DFT results

crystal & symmetry & system & theory & remark & result & experiment \\
\hline
α-SnO & P4/nmm & started as P4/nmm & DFT-LDA & doubtful: it includes the strain energy of another functional's geometry & energy of formation -1.54 eV/atom & formation enthalpy -283.3 kJ/mol (298 K) \\
ordered In$_{0.5}$Al$_{0.5}$P$_{0.5}$As$_{0.5}$ & P3m1, trigonal & -1% (0001) biaxial strain & SevenNet-0+D3(BJ) (machine-learned potential) & - & energy relative to the unstrained cell 1.925 meV/atom; mean in-plane stress, positive in tension -1.292 GPa & - \\
AlB3N3P & P3m1 & at 0.5 GPa & DFT-LDA & - & density of states within about 0.2 eV of the Fermi level 0.090 states/eV per atom & - \\
In2SeS & R3m & - & PBE+D3 & - & volume 28.4 Å³/atom & - \\
Ag2InSn & P4/mmm & +2% biaxial strain in the (001) plane & PET-MAD-S 1.6 (machine-learned potential) & - & volume 21.3 Å³/atom & - \\
WMoS4 & Pm & +0.5% biaxial strain in the (001) plane & PBE+D3(BJ) & doubtful & mean electron mass 0.63 m_e & - \\
WCrP$_{2}$Br$_{2}$ & P$\bar{6}$m2 & on the lattice of WMoP2Br2 & rev-vdW-DF2 & - & mean distance to the nearest neighbour 2.488 Å; mean distance from the Cr site to its 6 nearest neighbours 2.505 Å & - \\
GdNa$_{3}$Br$_{6}$ & R3, no. 146 & +1.5% strain applied along the [0001] axis & HSEsol & - & computed band gap 5.43 eV & - \\